Relaxed structures from a DFT study of one impact of a neutral 25 eV Ar atom on bare Ge(100), with buckled dimers (p(2×2)); incident along the normal, aimed at a point 0.1 Å from the middle of the widest gap between the top atoms, on a line that passes 1.88 Å from Ge 1.6 Å below the top and 0.26 Å from Ge 3.0 Å below the top

They can include metastable forms, forms that only their symmetry keeps from distorting, and reference structures, such as a clean host or a free molecule. Many lattices were held, and may come from another functional. Learned potentials proposed many of the starting structures, and made any amorphous part.

A slab after an impact (112 Ge and 32 H atoms), relaxed in r2SCAN with the first 64 atoms held:
144
Lattice="11.3135 11.3135 0 -11.3135 11.3135 0 0 0 23.7" pbc="T T F"
H -0.855 1.992 2
H 0.855 3.665 2
H -3.683 4.815 2.007
H 1.992 4.802 2
H -1.974 6.498 2.007
H 3.665 6.511 2
H -6.511 7.648 2
H -0.842 7.63 2.007
H 4.802 7.649 2
H -4.802 9.322 2
H 0.842 9.34 2.007
H 6.511 9.322 2
H -9.34 10.472 2.007
H -3.665 10.459 2
H 1.974 10.472 2.007
H 7.648 10.459 2
H -7.63 12.155 2.007
H -1.992 12.168 2
H 3.683 12.155 2.007
H 9.322 12.168 2
H -6.499 13.287 2.007
H -0.855 13.305 2
H 4.815 13.287 2.007
H -4.815 14.997 2.007
H 0.855 14.978 2
H 6.499 14.997 2.007
H -3.683 16.128 2.007
H 1.992 16.115 2
H -1.974 17.812 2.007
H 3.665 17.825 2
H -0.842 18.944 2.007
H 0.842 20.653 2.007
Ge 0 2.828 2.938
Ge -2.828 5.657 2.938
Ge 2.828 5.657 2.938
Ge -5.657 8.485 2.938
Ge 0 8.485 2.938
Ge 5.657 8.485 2.938
Ge -8.485 11.313 2.938
Ge -2.828 11.313 2.938
Ge 2.828 11.313 2.938
Ge 8.485 11.313 2.938
Ge -5.657 14.142 2.938
Ge 0 14.142 2.938
Ge 5.657 14.142 2.938
Ge -2.828 16.97 2.938
Ge 2.828 16.97 2.938
Ge 0 19.799 2.938
Ge 1.414 1.414 4.353
Ge -1.414 4.243 4.353
Ge 4.243 4.243 4.353
Ge -4.243 7.071 4.353
Ge 1.414 7.071 4.353
Ge 7.071 7.071 4.353
Ge -7.071 9.899 4.353
Ge -1.414 9.899 4.353
Ge 4.243 9.899 4.353
Ge 9.899 9.899 4.353
Ge -4.243 12.728 4.353
Ge 1.414 12.728 4.353
Ge 7.071 12.728 4.353
Ge -1.414 15.556 4.353
Ge 4.243 15.556 4.353
Ge 1.414 18.384 4.353
Ge -2.779 2.786 5.754
Ge 2.786 2.877 5.754
Ge -0.011 5.653 5.763
Ge -8.432 8.441 5.755
Ge 2.879 8.441 5.754
Ge -2.875 8.536 5.758
Ge 8.441 8.535 5.753
Ge -5.662 11.309 5.76
Ge -0.002 11.303 5.763
Ge 5.645 11.31 5.763
Ge -2.776 14.098 5.755
Ge 2.782 14.192 5.755
Ge -5.66 16.958 5.762
Ge -0.011 16.965 5.759
Ge 5.651 16.962 5.761
Ge -0.004 22.617 5.761
Ge -1.54 7.019 7.08
Ge 1.365 9.774 7.077
Ge -7.188 12.677 7.076
Ge 4.114 12.678 7.08
Ge -4.29 15.434 7.079
Ge 7.016 15.433 7.077
Ge -1.533 18.338 7.077
Ge 1.368 21.092 7.079
Ge -1.359 1.416 7.244
Ge 1.419 4.297 7.246
Ge -7.012 7.076 7.25
Ge 4.299 7.073 7.244
Ge -4.238 9.952 7.248
Ge 7.074 9.955 7.245
Ge -1.354 12.732 7.247
Ge 1.415 15.615 7.245
Ge -2.946 5.571 8.494
Ge -0.08 8.37 8.49
Ge -8.599 11.238 8.481
Ge 2.713 11.229 8.497
Ge -5.735 14.024 8.486
Ge 5.572 14.027 8.49
Ge -2.945 16.899 8.485
Ge -0.073 19.681 8.485
Ge 0.035 2.87 8.692
Ge 2.878 5.688 8.692
Ge -5.621 8.535 8.701
Ge 5.688 8.533 8.693
Ge -2.777 11.342 8.696
Ge 8.534 11.346 8.694
Ge 0.033 14.195 8.7
Ge 2.88 17 8.698
Ge -1.458 4.341 9.997
Ge -1.28 9.865 9.992
Ge -7.127 10 9.996
Ge 4.198 10.003 10.003
Ge -6.973 15.499 9.995
Ge 4.371 15.52 9.994
Ge -1.475 15.663 9.998
Ge -1.313 21.155 9.994
Ge -3.984 7.288 10.092
Ge 1.597 7.297 10.087
Ge -9.682 12.888 10.085
Ge -4.07 12.945 10.09
Ge 1.671 12.945 10.1
Ge 7.248 12.954 10.089
Ge -4.031 18.552 10.086
Ge 1.585 18.601 10.09
Ge -4.797 5.125 10.75
Ge -0.553 6.479 10.766
Ge -10.496 10.732 10.762
Ge 0.867 10.782 10.759
Ge -6.232 12.141 10.772
Ge 5.093 12.141 10.768
Ge -4.84 16.395 10.765
Ge -0.578 17.8 10.77
Ge -3.151 3.412 11.644
Ge -8.808 9.055 11.643
Ge -7.923 13.82 11.639
Ge -3.158 14.717 11.644
Ge -2.268 19.485 11.641
Ge -2.209 8.187 11.652
Ge 2.513 9.065 11.652
Ge 3.441 13.848 11.657

A slab after an impact (112 Ge and 32 H atoms), relaxed in r2SCAN with the first 64 atoms held:
144
Lattice="11.3135 11.3135 0 -11.3135 11.3135 0 0 0 23.7" pbc="T T F"
H -0.855 1.992 2
H 0.855 3.665 2
H -3.683 4.815 2.007
H 1.992 4.802 2
H -1.974 6.498 2.007
H 3.665 6.511 2
H -6.511 7.648 2
H -0.842 7.63 2.007
H 4.802 7.649 2
H -4.802 9.322 2
H 0.842 9.34 2.007
H 6.511 9.322 2
H -9.34 10.472 2.007
H -3.665 10.459 2
H 1.974 10.472 2.007
H 7.648 10.459 2
H -7.63 12.155 2.007
H -1.992 12.168 2
H 3.683 12.155 2.007
H 9.322 12.168 2
H -6.499 13.287 2.007
H -0.855 13.305 2
H 4.815 13.287 2.007
H -4.815 14.997 2.007
H 0.855 14.978 2
H 6.499 14.997 2.007
H -3.683 16.128 2.007
H 1.992 16.115 2
H -1.974 17.812 2.007
H 3.665 17.825 2
H -0.842 18.944 2.007
H 0.842 20.653 2.007
Ge 0 2.828 2.938
Ge -2.828 5.657 2.938
Ge 2.828 5.657 2.938
Ge -5.657 8.485 2.938
Ge 0 8.485 2.938
Ge 5.657 8.485 2.938
Ge -8.485 11.313 2.938
Ge -2.828 11.313 2.938
Ge 2.828 11.313 2.938
Ge 8.485 11.313 2.938
Ge -5.657 14.142 2.938
Ge 0 14.142 2.938
Ge 5.657 14.142 2.938
Ge -2.828 16.97 2.938
Ge 2.828 16.97 2.938
Ge 0 19.799 2.938
Ge 1.414 1.414 4.353
Ge -1.414 4.243 4.353
Ge 4.243 4.243 4.353
Ge -4.243 7.071 4.353
Ge 1.414 7.071 4.353
Ge 7.071 7.071 4.353
Ge -7.071 9.899 4.353
Ge -1.414 9.899 4.353
Ge 4.243 9.899 4.353
Ge 9.899 9.899 4.353
Ge -4.243 12.728 4.353
Ge 1.414 12.728 4.353
Ge 7.071 12.728 4.353
Ge -1.414 15.556 4.353
Ge 4.243 15.556 4.353
Ge 1.414 18.384 4.353
Ge -2.774 2.783 5.756
Ge 2.782 2.881 5.756
Ge -0.012 5.655 5.764
Ge -8.435 8.442 5.756
Ge 2.883 8.44 5.756
Ge -2.872 8.538 5.755
Ge 8.443 8.535 5.755
Ge -5.669 11.313 5.762
Ge -0.002 11.301 5.763
Ge 5.647 11.309 5.764
Ge -2.776 14.096 5.755
Ge 2.785 14.192 5.754
Ge -5.657 16.958 5.76
Ge -0.008 16.965 5.762
Ge 5.654 16.958 5.763
Ge -0.002 22.617 5.761
Ge -1.539 7.023 7.082
Ge 1.367 9.775 7.081
Ge -7.203 12.675 7.081
Ge 4.119 12.678 7.082
Ge -4.294 15.426 7.077
Ge 7.024 15.431 7.081
Ge -1.54 18.329 7.079
Ge 1.36 21.086 7.079
Ge -1.352 1.415 7.248
Ge 1.418 4.303 7.249
Ge -7.015 7.07 7.247
Ge 4.306 7.071 7.247
Ge -4.242 9.961 7.245
Ge 7.077 9.957 7.248
Ge -1.357 12.726 7.248
Ge 1.419 15.613 7.246
Ge -2.946 5.575 8.5
Ge -0.076 8.365 8.497
Ge -8.607 11.225 8.496
Ge 2.714 11.229 8.501
Ge -5.743 14.023 8.489
Ge 5.583 14.018 8.499
Ge -2.943 16.877 8.492
Ge -0.083 19.677 8.489
Ge 0.034 2.881 8.698
Ge 2.886 5.69 8.699
Ge -5.626 8.537 8.692
Ge 5.7 8.53 8.697
Ge -2.774 11.342 8.698
Ge 8.543 11.344 8.699
Ge 0.039 14.186 8.692
Ge 2.881 16.997 8.698
Ge -1.442 4.371 9.995
Ge -1.282 9.862 9.996
Ge -7.123 9.998 10
Ge 4.223 10.024 9.991
Ge -6.952 15.509 9.997
Ge 4.373 15.516 9.994
Ge -1.462 15.646 10
Ge -1.295 21.165 9.997
Ge -3.993 7.287 10.096
Ge 1.638 7.326 10.094
Ge -9.663 12.923 10.1
Ge -4.07 12.94 10.09
Ge 1.665 12.94 10.096
Ge 7.291 12.975 10.098
Ge -4.002 18.568 10.099
Ge 1.589 18.598 10.088
Ge -0.525 6.521 10.747
Ge -4.798 5.122 10.757
Ge -10.461 10.757 10.756
Ge 0.864 10.779 10.758
Ge -6.231 12.139 10.764
Ge 5.128 12.173 10.756
Ge -4.801 16.4 10.764
Ge -0.568 17.788 10.765
Ge -2.216 8.192 11.648
Ge -8.804 9.052 11.645
Ge 2.551 9.099 11.65
Ge -3.138 14.697 11.649
Ge -3.121 3.444 11.65
Ge -7.896 13.838 11.653
Ge 3.44 13.849 11.651
Ge -2.233 19.487 11.651
